Calculated properties

| crystal | space group | theory | result | measured |
|---|---|---|---|---|
| KNaLi2(SO4)2 | P-3m1 | r2SCAN+rVV10 | crystallographic density Dx 2.36 g/cm3; E_hull (compound itself excluded from the hull) 110 meV/atom; atomization energy per atom 4.41 eV atom⁻¹ | - |
| LiLu2Al | P4/mmm | r2SCAN | crystallographic density Dx 7.10 g/cm3; atomization energy per atom 3.62 eV atom⁻¹; electronic density of states at the Fermi level N(EF) 0.531 per eV per atom | - |
| Hf2N (dihafnium nitride) | P-3m1 | r2SCAN | crystallographic density Dx 13.25 g/cm3; E_hull (compound itself excluded from the hull) -2 meV/atom; atomization energy per atom 7.20 eV atom⁻¹; electronic density of states at the Fermi level N(EF) 0.71 per eV per atom | - |
| BaCa2Bi2 | P-3m1 | r2SCAN+rVV10 | crystallographic density Dx 5.26 g/cm3; E_hull (compound itself excluded from the hull) -28 meV/atom; atomization energy per atom 3.48 eV atom⁻¹ | - |
| Tl-1201 (TlSr2CuO5) | - | r2SCAN+rVV10 | crystallographic density Dx 7.21 g/cm3; E_hull (compound itself excluded from the hull) 21 meV/atom; atomization energy per atom 4.61 eV atom⁻¹; electronic density of states at the Fermi level N(EF) 0.32 per eV per atom | - |
| AgAlGeTe4 | I-4 | r2SCAN+rVV10 | crystallographic density Dx 5.51 g/cm3; E_hull (compound itself excluded from the hull) -6 meV/atom; atomization energy per atom 3.25 eV atom⁻¹ | - |
| NaCo(CO3)2 | P-3 | r2SCAN | crystallographic density Dx 3.20 g/cm3; E_hull (compound itself excluded from the hull) 53 meV/atom; atomization energy per atom 5.30 eV atom⁻¹ | - |
| ZrAl4C4 | P-3m1 | r2SCAN | crystallographic density Dx 3.87 g/cm3; E_hull (compound itself excluded from the hull) 19 meV/atom; atomization energy per atom 6.01 eV atom⁻¹; electronic density of states at the Fermi level N(EF) 0.08 per eV per atom | - |
| KNaTiO3 | I4mm | r2SCAN | crystallographic density Dx 3.11 g/cm3; E_hull (compound itself excluded from the hull) 88 meV/atom; atomization energy per atom 5.11 eV atom⁻¹ | - |
| BaPdSb | P63/mmc | r2SCAN | crystallographic density Dx 6.70 g/cm3; E_hull (compound itself excluded from the hull) -33 meV/atom; atomization energy per atom 3.93 eV atom⁻¹; electronic density of states at the Fermi level N(EF) 0.69 per eV per atom | - |
| NaCa(BF4)3 | P312 | r2SCAN+rVV10 | crystallographic density Dx 1.89 g/cm3; atomization energy per atom 5.24 eV atom⁻¹ | - |
| ZrHgCd | F-43m | r2SCAN | crystallographic density Dx 9.47 g/cm3; E_hull (compound itself excluded from the hull) 135 meV/atom; atomization energy per atom 2.46 eV atom⁻¹ | - |
| YCuAs2 | P4/nmm | r2SCAN | crystallographic density Dx 6.70 g/cm3; E_hull (compound itself excluded from the hull) -23 meV/atom; atomization energy per atom 4.37 eV atom⁻¹; electronic density of states at the Fermi level N(EF) 0.21 per eV per atom | - |
| Li2Br3O2(ClO2) | P1 | r2SCAN+rVV10 | crystallographic density Dx 3.09 g/cm3; E_hull (compound itself excluded from the hull) 200 meV/atom; atomization energy per atom 2.64 eV atom⁻¹ | - |
| Pb2MgWO6 (PMW) | R-3 | r2SCAN | crystallographic density Dx 9.41 g/cm3; E_hull (compound itself excluded from the hull) 7 meV/atom; atomization energy per atom 5.33 eV atom⁻¹ | Pb2MgWO6 (C2221): density = 9190 kg/m³ |
| NaFeF3 (sodium iron trifluoride) | Cc | r2SCAN+U | crystallographic density Dx 3.61 g/cm3; E_hull (compound itself excluded from the hull) 9 meV/atom | - |
| VO2(OH) (metavanadic acid) | Cc | r2SCAN | crystallographic density Dx 3.58 g/cm3; E_hull (compound itself excluded from the hull) 53 meV/atom; atomization energy per atom 5.10 eV atom⁻¹ | - |
| KRh2P2 | I4/mmm | r2SCAN | crystallographic density Dx 5.09 g/cm3; E_hull (compound itself excluded from the hull) -99 meV/atom; atomization energy per atom 4.55 eV atom⁻¹; electronic density of states at the Fermi level N(EF) 0.27 per eV per atom | - |
| VGa3 | I4/mmm | PBE | crystallographic density Dx 7.25 g/cm3; E_hull (compound itself excluded from the hull) 53 meV/atom; atomization energy per atom 3.47 eV atom⁻¹; electronic density of states at the Fermi level N(EF) 0.25 per eV per atom | - |
| TaOs | Pmma | r2SCAN | crystallographic density Dx 19.24 g/cm3; atomization energy per atom 8.32 eV atom⁻¹; electronic density of states at the Fermi level N(EF) 0.84 per eV per atom | - |
| SrSb2SeF | C2/m | r2SCAN+rVV10 | crystallographic density Dx 5.63 g/cm3; E_hull (compound itself excluded from the hull) 21 meV/atom; atomization energy per atom 4.00 eV atom⁻¹; electronic density of states at the Fermi level N(EF) 0.01 per eV per atom | - |
| BiAuO3 | Pnma | r2SCAN | crystallographic density Dx 9.24 g/cm3; atomization energy per atom 3.60 eV atom⁻¹ | - |
| SbSCl (antimony sulfochloride) | Pnma | r2SCAN+rVV10 | crystallographic density Dx 4.15 g/cm3; E_hull (compound itself excluded from the hull) -12 meV/atom; atomization energy per atom 3.08 eV atom⁻¹ | - |
| CaCN2 (calcium carbodiimide) | R-3m | r2SCAN | crystallographic density Dx 2.30 g/cm3; E_hull (compound itself excluded from the hull) -453 meV/atom; atomization energy per atom 5.84 eV atom⁻¹ | density = 2.29 g/cm³ (trigonal, 293 K) |